Formula  System  Method  Remark  Computed doping-induced band gap change between the host-like band edges [eV]
Cl-doped GaAs (F-43m, 6.9×10²⁰ cm⁻³, 3.12% of As sites substituted)  periodic array of neutral dopants, at the undoped r2SCAN lattice, site symmetry mm2, no spin-orbit coupling  r²SCAN  not checked against measurements; other states lie between the host-like edges  0.133